Computed values

SrMg₂In₆ (space group Immm), (100) facet, d_slab = 6.7 Å / r2SCAN meta-GGA / mean NN distance: 2.925 angstrom / shortest interatomic contact: 2.759 angstrom
Pt₂Al₃, film, in (112̄0) orientation,, ~8 Å thick, outermost Al replaced by Ga / GGA-PBEsol / mean NN distance: 2.503 angstrom / thickness excluding van der Waals radii: 6.524 angstrom / dNN between a substituted site and the rest of the film: 2.527 angstrom
La₂CoAlO₆ (space group R3̄), (112̄0) facet, d_slab = 5.4 Å / GGA-PBEsol (remark: doubtful) / VBM depth below vacuum: 4.82 eV
Pt₃In₂ (space group P6₃/mmc), Bi incorporated on the In sublattice (site 3 of 3), sublattice concentration 1/16 / rMS-RPBEl (remark: doubtful: it includes the strain energy of another functional's geometry) / substitutional energy: 1.25 eV
ZnAl2Se4 (space group I-42m), (101) surface, 9.7 Å film / GGA-PBEsol / surface energy per unit area: 0.60 J/m2
Ca₄Ga₂Al (space group R3̄m), neutral Ga interstitial, simulation box of 28 atoms / r2SCAN meta-GGA / largest atomic shift in the host crystal: 0.024 angstrom
Mg2Cd2Zn3S7 (space group P1) / HSE06 hybrid DFT / cell length a: 3.964 angstrom / unit-cell parameter b: 5.612 angstrom / c lattice constant: 14.37 angstrom
NaAgTl₂F₆ (space group R3), Cd incorporated on the Tl sublattice (6-fold site), sublattice concentration 1/6 / GGA-PBEsol (remark: doubtful) / computed width of the largest electronic gap close to EF: 1.556 eV
USiSe (space group I4/mmm), (100) facet, d_slab = 7.7 Å / DFT-LDA (remark: doubtful: it includes the strain energy of another functional's geometry) / surface energy per unit area: 1.62 J/m2
LaCoAl (space group Pbcm), (100) facet, d_slab = 5.6 Å / GGA-PBEsol / surface energy per unit area: 0.76 J/m2
NbSeO₅ (space group P1), neutral vacancy on the O sublattice (site 10 of 10), 28-atom supercell, elemental reference states / optB88-vdW (remark: doubtful: it includes the strain energy of another functional's geometry) / E_form: 0.35 eV
Mn₂FeGeN (space group I4/mcm) / PET-OMat-S (machine-learned potential) / Voigt–Reuss–Hill shear modulus: 74.26 GPa / isotropic Young's modulus in the Voigt–Reuss–Hill (VRH) scheme: 182.6 GPa / stiffness matrix element C11: 269.3 GPa / stiffness matrix element C12: 86.15 GPa / stiffness matrix element C13: 52.24 GPa / stiffness matrix element C33: 147.5 GPa